Simulation summary

r²SCAN run on Sr2CaAlO4F(111) in No. 127 finished: surface energy = 1.15 J/m²
r²SCAN+rVV10 run on indium orthovanadate-III(010) finished: surface energy = 1.01 J/m²